Calculated properties

OH-terminated α-cristobalite SiO2(101) with 4.9 single Si-OH groups per nm², band of the bend of OH bonded to Si (mixed with the Si-O stretch of OH bonded to Si; motion of the slab's own bonds; the 3rd highest in wavenumber of 3 such; one mode per cell) at the reacting site after the step O-H* + Mo(NtBu)2(NMe2)2 → O-Mo(NtBu)2(NMe2)* + HNMe2, 1.6 nm² supercell by r²SCAN+rVV10 (remark: not checked against measurements; the product may have lower forms) -> infrared intensity (per cell, field normal to the surface) 71 km/mol